Crystal; Case; Functional; Remark; Isotropic ⁹³Nb hyperfine coupling a [MHz]; Axial ⁹³Nb hyperfine coupling b (A∥ = a + 2b) [MHz]
monoclinic hafnium oxide; complex formed by Lu substituting for Hf and Nb substituting for Hf, charge +1, spin 1/2, about C1 symmetry, nucleus: Nb with 7 O at 1.89 to 2.25 Å, part of the defect, 3.7 Å from the atom with the most spin; r2SCAN on HSE06 geometries; "transition-metal guests' couplings missed their lab check; in a test radical the isotropic part was over 25% off the all-electron value"; -2.45; 0.25